{"formula": "osmium monosilicide", "sg": "Pm-3m", "case": "carbon–vacancy defect pair (Cᵢ–v_Os)", "xc": "RPBE + defect scattering theory", "remark": "not checked against measurements; spin-orbit coupling would change it", "dρ_0/dc (c → 0) [μΩ cm per at.%]": 18.0}